First-principles data

Formula; System; Functional; Remark; log10 θeq of the intact molecule at 250 °C, neglecting reactions
OH-terminated monoclinic HfO2(-111) (2.3 terminal and 2.3 bridging OH nm⁻²); tricarbonyl(2,3-dimethylbutadiene)ruthenium adsorbed, 1.31 nm² cell, gas at 10 Pa; transition-state theory on optB88-vdW//r²SCAN+rVV10; not checked against measurements; -5.4